DFT results

| crystal | case | method | remark | result |
|---|---|---|---|---|
| surface obtained by adsorbing 12.0 HBr per nm² on bare a-InGaZnO4 | surface area of 1.16 nm² per cell | r²SCAN+rVV10 | a rebuilt layer, which a real surface needn't reach; one patch of a glass that a learned potential made | mean Bader charge before the modification (lifted surface O bonded to 2 H of the added atoms) -1.22 e; mean Bader charge after the modification (lifted surface O bonded to 2 H of the added atoms) -1.23 e |
| initially bare monoclinic HfO2(-111), after replacing 5.3 O per nm² by 2 Cl each | 1.31 nm² cell | r²SCAN+rVV10 | a rebuilt layer, which a real surface needn't reach | mean Bader charge before the modification (lifted surface Hf bonded to 6 Cl of the added atoms) 2.69 e; mean Bader charge after the modification (lifted surface Hf bonded to 6 Cl of the added atoms) 2.45 e |